DFT results

LiSi2N3, thin (110)-oriented layer, slab thickness of about 9 Å, indexed in the ordered cell, Li atoms nearest the surface replaced with Ag / WC / ionization potential: 4.73 eV
monoclinic Ga4AlP2N3 [Cm] / PBE / mass per unit volume: 4.598 g/cc / nearest-neighbor distance averaged over all atoms: 2.045 Å / lattice constant a: 17.99 Å / unit-cell edge length b: 3.481 Å / lattice parameter c: 4.911 Å / conventional unit cell angle β: 105.8 °